Computed values

formula & space group & system & theory & result \\
\hline
TlCo2Te2 & Cmmm & (111) surface & r²SCAN & E$_{surf}$ 0.30 J/m² \\
(20$\bar{3}$)-oriented monoclinic RuN$_{3}$Cl$_{2}$ surface & C2/m & - & r2SCAN+rVV10 & E$_{surf}$ 0.10 J/m² \\
(0001)-oriented rhombohedral lanthanum indium oxide LaInO$_{3}$ surface & R$\bar{3}$ & - & r²SCAN & E$_{surf}$ 1.02 J/m² \\
monoclinic BaB$_{6}$O$_{4}$N$_{4}$ & C2/c & - & HSE06 & average volume per atom 11.9 Å³/atom \\
monoclinic rubidium barium oxide RbBa$_{3}$O$_{2}$ & P2$_{1}$/m & - & r²SCAN & average volume per atom 53.8 Å³/atom \\
tetragonal CuBO$_{2}$ & I$\bar{4}$2d & - & r2SCAN+U & bulk modulus K 223 GPa \\
cubic scandium zirconium nitride Sc$_{19}$Zr$_{8}$N$_{26}$ & Fm$\bar{3}$m & - & r²SCAN & width of the transparency window above the lowest plasmon 0.00 eV; hyperbolic window width ΔE 0.00 eV; chroma 36; L* value 44; a* 35; CIE 1976 colour parameter b* 1 \\
rhombohedral Sc$_{4}$AsSe$_{3}$ & R$\bar{3}$m & - & r²SCAN & formation energy per atom -1.78 eV per atom \\
rhombohedral GeSiTe$_{2}$ & R3m & - & r²SCAN & magnetic moment per atom 0.00 μB per atom \\
Zn$_{2}$SiO$_{4}$-III & - & - & r2SCAN+rVV10 & elastic shear modulus 36 GPa; Young's modulus (Y) 95 GPa \\
Na2SnGeBr6 & R3 & (02-21) surface & r2SCAN+rVV10 & E$_{surf}$ 0.21 J/m² \\
orthorhombic LiBa$_{3}$Nb$_{2}$O$_{5}$(BO$_{3}$)$_{2}$F & Amm2 & - & PBEsol & average volume per atom 13.4 Å³/atom \\